Simulation summary

(NO₂)BF₄ [P2₁/c] by r²SCAN+rVV10 => formation energy -1.89 eV per atom
Sr2Rh7P6 [P-421m] by r²SCAN => formation energy -1.00 eV per atom
intermetallic Nb₁₂VSn₃ [Pmmm] by r²SCAN => formation energy -0.18 eV per atom
intermetallic Nb₂V₃Fe [R-3m] by r²SCAN => formation energy -0.07 eV per atom
intermetallic Cs₅PtAu₂ [Pbam] by r²SCAN => formation energy -0.21 eV per atom
TbNiGa4 [Cmcm] by r²SCAN => formation energy -0.58 eV per atom
Ag₂AlAsS₄ [P1] by r²SCAN => formation energy -0.44 eV per atom
Sc₅Ni₄Ge₄Si₂ [Immm] by r²SCAN => formation energy -0.81 eV per atom
thulium silver silicide TmAgSi [P-62m] by r²SCAN => formation energy -0.64 eV per atom
titanium palladium antimonide TiPd₅Sb [P4/mmm] by r²SCAN => formation energy -0.54 eV per atom
Ni₂ScGeO₆ [P1] by r²SCAN+U => formation energy -2.03 eV per atom
copper cobalt fluoride CuCoF₇ [Imma] by r²SCAN+U => formation energy -1.67 eV per atom
Cr(NH₃)₄(OH)Cl₂·2H₂O [P-1] by r²SCAN+U+rVV10 => formation energy -0.82 eV per atom
intermetallic MnAu₂Zn₅ [I4/mmm] by r²SCAN => formation energy -0.14 eV per atom
LiVO₂F₂ [P2₁/c] by r²SCAN => formation energy -2.84 eV per atom
CuSeO₃ [C2/m] by r²SCAN+rVV10 => formation energy -0.80 eV per atom; vs experimental value: CuSeO3 (orthorhombic, Pbca): formation enthalpy = -431.5 kJ/mol (298 K)
praseodymium copper antimonide PrCuSb₂ [P4/nmm] by r²SCAN => formation energy -0.78 eV per atom
intermetallic Y₂ScMg₈ [C2/m] by r²SCAN => formation energy -0.03 eV per atom
intermetallic Sc₆PtBi₂ [P-62m] by r²SCAN => formation energy -0.78 eV per atom
ScTa₆C₃S₆ [C2/m] by r²SCAN => formation energy -1.21 eV per atom
C₁₆H₂₀Co₃N₁₄O₁₂ [P-1] by r²SCAN+rVV10 => formation energy -0.36 eV per atom
intermetallic CeIr₃ [R-3m] by r²SCAN => formation energy -0.66 eV per atom
intermetallic Nb₂PtAu [Cmmm] by r²SCAN => formation energy -0.41 eV per atom
K3LaP2S8 [P21/c] by r²SCAN+rVV10 => formation energy -1.28 eV per atom